Calculated properties

When Ag3TeSeS2F (Cm) is calculated with r2SCAN, the hole effective mass (harmonic mean over directions) is 0.830 m₀ and the median of the optical transition energies is 4.506 eV.

When ordered Rb0.8K0.2F (I4/mmm) is calculated with GAM (remark: doubtful), the hole effective mass (harmonic mean over directions) is 3.389 m₀.

We ran r2SCAN on ordered Mg0.25Hg0.25Zn0.25Cd0.25S (Cm) and found that its hole effective mass (harmonic mean over directions) is 0.361 m₀.

When NaAgGa2Te4 (I-42m) is calculated with r2SCAN (remark: doubtful), the hole effective mass (harmonic mean over directions) is 0.268 m₀.

When Sr4NbSb3O14 (Cm) is calculated with r2SCAN (remark: doubtful), the hole effective mass (harmonic mean over directions) is 1.664 m₀.

When Sc3Ga4AlAs8 (Pm) is calculated with r2SCAN (remark: doubtful), the hole effective mass (harmonic mean over directions) is 0.236 m₀.

When MgHgZn2Se2S2 (Cm) is calculated with vdW-DF-C09 (remark: doubtful), the hole effective mass (harmonic mean over directions) is 0.390 m₀.

We ran WC on Mg3HgSe4 (P-43m) and found that its hole effective mass (harmonic mean over directions) is 0.362 m₀, its Hill shear modulus is 12.81 GPa, its E_VRH is 35.39 GPa, its single-crystal elastic constant C11 is 59.12 GPa, its single-crystal elastic constant C12 is 44.90 GPa and its single-crystal elastic constant C44 is 18.99 GPa.

We ran BLYP on ordered Sr0.5Ca0.5ZrO3 (Pmn21) (remark: doubtful) and found that its hole effective mass (harmonic mean over directions) is 3.979 m₀.

When B5N4P (I-4) is calculated with r2SCAN, the hole effective mass (harmonic mean over directions) is 0.543 m₀.

When ordered RbAl0.75In0.25BiH (P3m1) is calculated with PBEsol+D3(BJ), the hole effective mass (harmonic mean over directions) is 0.068 m₀.

We ran r2SCAN on MgPb2Sn2Se5 (Imm2) (remark: doubtful: the gap is so narrow that the bands may be inverted) and found that its hole effective mass (harmonic mean over directions) is 0.207 m₀.

When a two-dimensional crystal of Hf2SnS6 (P-31m) (1-layer) is calculated with r2SCAN+D3(BJ), the hole effective mass (harmonic mean over directions) is 0.334 m₀.

We ran v2-sregTM on Sr4Se3Te (Pmmm) and found that its hole effective mass (harmonic mean over directions) is 0.461 m₀.

We ran mTASK on Cs2I3BrF2 (I4mm) and found that its hole effective mass (harmonic mean over directions) is 1.863 m₀.

When Mg6SSe5 (C2/m) is calculated with N12 (remark: doubtful), the hole effective mass (harmonic mean over directions) is 0.376 m₀.

When ordered PbS0.2Te0.8 (C2/m) is calculated with r2SCAN (remark: doubtful), the hole effective mass (harmonic mean over directions) is 0.148 m₀.

When AgHg2BSe4 (I-4) is calculated with EV93 (remark: doubtful: the gap is so narrow that the bands may be inverted), the hole effective mass (harmonic mean over directions) is 0.088 m₀.

When ordered Al0.5In1.5O3 (Cm) is calculated with mBJ, the hole effective mass (harmonic mean over directions) is 1.592 m₀.

We ran PBEsol on Be3HgSe4 (P-43m) and found that its hole effective mass (harmonic mean over directions) is 0.361 m₀ and its ΔE_mix vs. F-43m HgSe and F-43m BeSe is 82.29 meV/atom.

We ran PBEsol on K2MgGeS4 (I-42m) (remark: doubtful) and found that its hole effective mass (harmonic mean over directions) is 1.013 m₀.

We ran rVV10 on BaSeS (Cmcm) and found that its hole effective mass (harmonic mean over directions) is 0.582 m₀.

We ran MS-B86bl on BaScAgS2Se (Cmcm) and found that its hole effective mass (harmonic mean over directions) is 0.598 m₀.

When MgPSe3 (R-3) is calculated with rVV10 (remark: doubtful: differences from other cells or methods may come from unequal k-meshes, smearings or other settings), the hole effective mass (harmonic mean over directions) is 0.913 m₀.

We ran SCAN on BaPbHfZrO6 (F-43m) (remark: doubtful) and found that its hole effective mass (harmonic mean over directions) is 1.586 m₀.

When Cs2Pb2STe2 (C2/m) is calculated with r2SCAN, the hole effective mass (harmonic mean over directions) is 1.210 m₀.

When Sc3GaAlN5 (Imm2) is calculated with PBEsol, the hole effective mass (harmonic mean over directions) is 0.427 m₀, the Hill shear modulus is 142.9 GPa, the E_VRH is 351.4 GPa, the Poisson's ratio (Voigt–Reuss–Hill average) is 0.230 and the longitudinal wave speed c_L in a polycrystal is 9.169 km/s.

We ran r2SCAN+D3(BJ) on BiSbSSe2 (P2/m) and found that its hole effective mass (harmonic mean over directions) is 0.230 m₀, its Hill shear modulus is 21.29 GPa, its E_VRH is 52.98 GPa, its ΔE_mix vs. R-3m Bi2SSe2 and R-3m Sb2SSe2 is 1.038 meV/atom and its Poisson's ratio (Voigt–Reuss–Hill average) is 0.244.

When KCdBiCl6 (P312) is calculated with AM05 (remark: doubtful), the hole effective mass (harmonic mean over directions) is 5.411 m₀.

We ran r2SCAN on BeCdSe2 (Pmn21) (remark: doubtful) and found that its hole effective mass (harmonic mean over directions) is 0.759 m₀.

We ran PBEsol on Ba5SrZrO8 (Immm) and found that its hole effective mass (harmonic mean over directions) is 0.930 m₀, its Hill shear modulus is 43.94 GPa, its E_VRH is 112.1 GPa, its ΔE_mix vs. Fm-3m Sr6ZrO8 and Fm-3m Ba6ZrO8 is 10.04 meV/atom, its Poisson's ratio (Voigt–Reuss–Hill average) is 0.275 and its longitudinal wave speed c_L in a polycrystal is 5.043 km/s.

When InAl3AsSb3 (Cm) is calculated with r2SCAN, the hole effective mass (harmonic mean over directions) is 0.177 m₀.